A Pd-for-Zn substitution in zinc silicate (I-42d) (1-in-12 replacement) was studied in PBEsol+DMFT, where its largest long-lived d-shell local moment in the paramagnetic state equals 1.724 μB and its max. instantaneous d moment equals 1.791 μB. Within PBEsol+DMFT, Na substituting for Rb in Rb2LiCrBr6 (P-3m1) (1 in 6) is found to have a largest long-lived d-shell local moment in the paramagnetic state of 3.161 μB and a max. instantaneous d moment of 3.333 μB. Within PBEsol+DMFT, a neutral H interstitial in ZnBi2MnO6 (R3) (simulation box of 30 atoms) is found to have a largest long-lived d-shell local moment in the paramagnetic state of 3.863 μB and a max. instantaneous d moment of 3.950 μB. Within PBEsol+DMFT, a Ru-for-Hf substitution in scheelite hafnium germanate (1-in-4 replacement) is found to have a largest long-lived d-shell local moment in the paramagnetic state of 1.781 μB and a max. instantaneous d moment of 2.107 μB. A Ru-for-Ti substitution in Ti2GaC MAX phase (1-in-16 replacement) was studied in PBEsol+DMFT, where its largest long-lived d-shell local moment in the paramagnetic state equals 0.136 μB and its max. instantaneous d moment equals 1.554 μB. Within PBEsol+DMFT, Cs2NaMnH6 (P-3m1) is found to have a largest long-lived d-shell local moment in the paramagnetic state of 2.257 μB and a max. instantaneous d moment of 2.535 μB. LaCr6S8 (R-3) was studied in PBEsol+DMFT, where its largest long-lived d-shell local moment in the paramagnetic state equals 0.263 μB and its max. instantaneous d moment equals 1.902 μB. Within PBEsol+DMFT, a (110) slab of TiMnIrZn (approximately 8 Å thick) is found to have a largest long-lived d-shell local moment in the paramagnetic state of 3.452 μB and a max. instantaneous d moment of 3.602 μB.